DFT results

compound, space group, system, theory, remark, result
corundum V2O3, R-3c, "-3% biaxial strain in the (10-10) plane, other dimensions held", MACE-MPA-0 (machine-learned potential), without LO-TO splitting, highest-frequency Γ mode without LO–TO splitting 722 1/cm
LaTeF, P4/nmm, -, PET-MAD-S 1.6 (machine-learned potential), -, G_VRH 29.62 GPa; Hill-averaged Young's modulus 77.97 GPa; E − E(P63/mmc) 42.48 meV atom⁻¹; Poisson's ratio ν_H in the Hill approximation 0.316; polycrystalline longitudinal sound velocity 4.072 km/s; v_t (polycrystal) 2.112 km/s
TiCu3Zn4, "P4/mmm, tetragonal", -, HSE06, -, computed E_gap 0.00 eV
SrAg2SiS3Se, "P1, triclinic", -, rev-vdW-DF2, -, computed E_g (direct) 1.077 eV
LuIn2Ga2N5, "Imm2, orthorhombic", -, PBEsol, -, average volume per atom 13.9 Å3/atom
Na6Al2As3P, "Cm, monoclinic", -, PET-OMat-S (machine-learned potential), -, heat of formation -0.52 eV atom⁻¹
In3AlN3Sb, P3m1, on the lattice of In3AlN3As, r2SCAN, without LO-TO splitting, highest-frequency Γ mode without LO–TO splitting 752 1/cm
Cs3HF2, "P-3m1, trigonal", -, r2SCAN, -, average volume per atom 28.6 Å3/atom
YLuBiO2, "I4mm, tetragonal", -, MACE-MPA-0 (machine-learned potential), without LO-TO splitting, highest-frequency Γ mode without LO–TO splitting 510 1/cm
Ga4AlN2As3, "R3m, rhombohedral", -, rMS-RPBEl, -, average DOS within approximately ±0.2 eV of the Fermi level 0.101 states/eV per atom
potassium aurate, "C2/m, monoclinic", -, RS-DDH, -, computed E_g (direct) 4.329 eV; median energy of optical excitations 9.092 eV
LuCuCd, "P63/mmc, hexagonal", -, PET-MAD-S 1.6 (machine-learned potential), -, min. optical phonon freq. at Γ (imag. as negative) 61.54 1/cm
CsScGeBr6, "P312, trigonal", pressure: 2 GPa, DSH, -, computed E_gap 4.68 eV
Ga5N2As3, R3m, -, r2SCAN+D3(BJ), -, average volume per atom 17.7 Å3/atom
In2SMoO8, "Cmmm, orthorhombic", -, MACE-MPA-0 (machine-learned potential), -, min. optical phonon freq. at Γ (imag. as negative) 80.29 1/cm
alpha-VIr, "Cmmm, orthorhombic", +1.2% uniaxial strain parallel to [010], PBEsol, -, computed E_gap 0.00 eV